Within HSE06, interstitial Mo in GaAlSb2 (space group P-4m2) (an ordered alloy) is found to have a d$_{min}$(Mo–Ga), q = +2 of 2.70 angstrom, a d$_{min}$(Mo–Ga), q = +1 of 2.67 angstrom and a d$_{min}$(Mo–Ga), q = 0 of 2.62 angstrom.
A surface Co atom (bonded to 9 Co, and to O of the adsorbate; 0.1 Å above the adsorbate-free surface's top heavy atom; one of 2 alike) beside the adsorbed product of the step OMe* → O* + CH3* (earlier: OMe is adsorbed alone) on bare Co(0001) (coverage 1.19 per nm²) was studied in r²SCAN on r²SCAN+rVV10 geometries (remark: the product may have lower forms), where its ground-state Bader charge of Co equals 0.25 e, its QTAIM charge of Co in the presence of the core hole, including the hole's charge equals 0.10 e, its ground-state μ$_{spin}$(Co) equals 1.88 μB and its local spin moment m$_s$(Co) with the core hole present equals 0.56 μB.
Within HSE06 on r²SCAN geometries, an O atom (bonded to 2 Ga and 2 Zn; 2.89 Å from the defect) at an O vacancy with one H 3.9 Å away (charge -1; as H on metal; the missing O was bonded to 2 Ga and 1 Zn; the metals nearest to the vacant site are Ga at 1.3 Å, Ga at 2.1 Å, In at 2.1 Å, Ga at 3.3 Å and Ga at 3.4 Å) in amorphous mixed oxide of indium, gallium and zinc in the atomic proportions 1:2:1 (remark: such values missed their lab check; a learned potential made the glass; metals trap two of the electrons, and in HSE06 such forms are almost never as stable as charge +1; the sign means little, as η is near 1) is found to have a ¹⁷O quadrupole coupling constant (C_Q) of 2.79 MHz.
The reaction Si-O + H2 → Si-H + H-O of one molecule with one Si-O bond in amorphous SiO_x (x = 1.75) in a supercell of composition Si$_{40}$O$_{70}$ (at one 1.65 Å bond picked for a low transition state, with the attacked Si bonded to 2 O and 2 Si, and the leaving O to 2 Si at an angle of 146° to the bond, in the product) was studied in r²SCAN+rVV10 (remark: the glass is a bond-switching model), where its net charge on the attacked Si by Bader partitioning equals 1.75 e, its net atomic charge of the leaving O from Bader analysis equals -1.44 e, its net atomic charge of the molecule's attacking H from Bader analysis equals -0.62 e and its net Bader charge on the transferring H equals 0.65 e.
Within RPBE on r²SCAN geometries, vacancy-assisted tantalum migration in zirconium boride (ZrB$_2$) (space group P6/mmm) (on Zr's site, paired with a vacancy of Zr) (remark: not checked against measurements; activation energies built on it missed their lab check) is found to have a migration barrier within the (001) plane of 6.74 eV, an upper bound on the 3D migration barrier of 8.01 eV and an energy of the highest solute–vacancy exchange transition state above the lowest-energy solute–vacancy pair of 6.74 eV.
A C atom (in a molecule with no bond to the surface; bonded to 3 H and O) of intact adsorbed Hf(MeCp)2Me(OMe) on (0001) surface of β-Si$_3$N$_4$ with NH$_2$ and NH coverages of 6.0 and 6.0 nm⁻² (coverage 0.67 per nm²) was studied in r²SCAN ΔSCF on r²SCAN+rVV10 geometries (remark: not checked against measurements), where its core-level C 1s binding-energy shift (relative to C bonded to 3 H and O in gaseous Hf(MeCp)2Me(OMe)) equals -1.33 eV, its initial-state part of the C 1s shift (relative to C bonded to 3 H and O in gaseous Hf(MeCp)2Me(OMe)) equals -0.37 eV and its final-state (screening) part of the C 1s shift (relative to C bonded to 3 H and O in gaseous Hf(MeCp)2Me(OMe)) equals -0.96 eV.
Within r2SCAN, C_i near the interface of nitrided SiO$_2$ with polar-face 4H-SiC (0.6 Å into the amorphous SiO2 from interface 2, the C face, (000-1), of 4H-SiC against nitrided SiO2, bonded to 1 N + 1 O + 1 Si at charge +2, bonded to 1 N + 1 O + 2 Si at charge -2) (remark: one site in one model; includes a wider rearrangement of the stack; the same calculation in HSE06 missed its lab check) is found to have a defect level (0/-1) above E$_V$ of 4H-SiC of 2.48 eV.
Within HSE06 ΔSCF on r²SCAN+rVV10 geometries, an O atom (bonded to H and C, and to La of the surface) of intact adsorbed acetic acid on clean h-La$_2$O$_3$(0001) surface (coverage 0.83 per nm²) (remark: its lab check passed, but had no case like this; the substrate's O line converged slowly; at best metastable, as a reacted form is lower; a little less sure, as it converged slowly) is found to have a ΔE$_B$(O 1s) relative to the substrate line of 3.90 eV.
Cl on O's site next to N on O's site in β-Ga2O3 (space group C2/m) (charge +1, spin 1/2, on the O site with 3 Ga at a mean 1.91 Å and the O site with 3 Ga at a mean 1.87 Å, about C1 symmetry, nucleus: Ga with 4 O at 1.82 to 1.88 Å, 3.4 Å from the atom with the most spin) was studied in r²SCAN on HSE06 geometries (remark: the isotropic part lacks core polarization; in a test radical the isotropic part was over 25% off the all-electron value), where its gallium-69 contact hyperfine constant equals -8.83 MHz and its b(⁶⁹Ga) (axial hf term, A∥ = a + 2b) equals 0.42 MHz.
Within B2GP-PLYP-D3(BJ)//ωB97X-D3(BJ), the gas-phase dissociative ionization e⁻ + Cu(OH)(iPr-amd) → Cu(iPr-amd)⁺ + OH + 2 e⁻ (iPr-amd: N,N'-diisopropylacetamidinato) (remark: not checked against measurements) is found to have a thermochemical reaction threshold ΔE(0 K) of 9.41 eV.
an extra cobalt atom in amorphous SiOₓ where x = 1.5 (charge 0, mean over cells' lowest sites) was studied in r2SCAN (remark: not checked against measurements; the glass is a bond-switching model), where its heat of solution relative to bulk Co equals 2.14 eV and its solution energy relative to an isolated Co atom equals -2.49 eV.
The Mg$_{Al}$–Zr$_{Al}$ pair in α-Al$_2$O$_3$ (charge +1, spin 1/2, about C1 symmetry, nucleus: Zr with 6 O at 1.98 to 2.18 Å, part of the defect, 4.33 Å from the atom with the most spin) was studied in PBEsol on HSE06 geometries (remark: the isotropic part lacks core polarization), where its anisotropic component (A∥ − A$_{iso}$)/2 of the ⁹¹Zr hyperfine tensor equals -0.97 MHz.